Calculated properties

| Crystal | Case | Method | Remark | (+2/0) charge transition level above the a-InGaZnO₄ VBM [eV] |
|---|---|---|---|---|
| an O vacancy near the interface of amorphous SiO2 on amorphous InGaZnO4 (model 2) | 3.2 Å into the amorphous InGaZnO4 from interface 1 | TASK | one site in one model; one charge is only metastable; the glass itself may hold the carrier; the defect moves or rebonds away from this site; an unsure charge correction; a lower structure may be missing; the same calculation in HSE06 missed its lab check | 2.48 |